Computed values

## Sc3Au3Zn2Sn [Amm2]
r²SCAN+D3(BJ)+SOC results
remark: doubtful: it includes the strain energy of another functional's geometry
energy of mixing ΔE_mix (reference states: ScAuSn and ScAuZn, both in space group P-62m): -37.14 meV atom⁻¹